r2SCAN gives Pd$_4$Fe (I4/m, #87) a permittivity at 633 nm (ε1) of -16 and a permittivity at 633 nm (ε2) of 26.

r2SCAN predicts that RuLaPN (P4/nmm, #129) has a permittivity at 633 nm (ε1) of 9.7 and a permittivity at 633 nm (ε2) of 7.1.

r2SCAN gives YRuSn3 (I4mm) a permittivity at 633 nm (ε1) of 1.5 and a permittivity at 633 nm (ε2) of 24.

r2SCAN gives Au$_2$Ag$_4$Sr$_3$ (C2/m, #12) a permittivity at 633 nm (ε1) of -5.8 and a permittivity at 633 nm (ε2) of 13.

r2SCAN gives Au$_3$Mg$_2$Y$_3$ (P6$_3$/mcm, #193) a permittivity at 633 nm (ε1) of -9.8 and a permittivity at 633 nm (ε2) of 18.

r2SCAN gives Ga$_4$MgLa$_5$ (P4/mmm, #123) a permittivity at 633 nm (ε1) of -3.9 and a permittivity at 633 nm (ε2) of 23.

r2SCAN predicts that InPt$_2$Ge$_2$ (C2/m, #12) has a permittivity at 633 nm (ε1) of 7.1 and a permittivity at 633 nm (ε2) of 25.

r2SCAN+rVV10 gives Bi$_2$Au$_2$Ca (P2$_1$/m, #11) a permittivity at 633 nm (ε1) of -0.42 and a permittivity at 633 nm (ε2) of 22.